First-principles data

| crystal | symmetry | theory | enthalpy of formation [eV per atom] |
|---|---|---|---|
| MgIr3 | Pm-3m | r²SCAN | -0.1 |
| CrAgS2 | R3m, No. 160 | r²SCAN | -0.7 |